Calculated properties

Compound; System; Method; Lattice constant a [Å]; Cell parameter along the b axis [Å]; Average distance from each atom to its closest neighbor [Å]; Separation of the outermost nuclei along the surface normal [Å]
MgLaCu2; (10-10) film, about 8 Å thick; PBEsol; 4.571; 8.822; 2.612; 6.268